DFT results

Substitutional silicon on the hafnium site adjacent to substitutional tantalum on the hafnium site in HZO (HfZrO4) [Pc] (polar orthorhombic phase, alternating Hf and Zr (001) layers, charge state -1, C1 symmetry) was studied in RPBE at r2SCAN's lattice, where its interatomic distance d_Si–O from the defect Si, averaged over 3 adjacent O atoms equals 1.796 angstrom.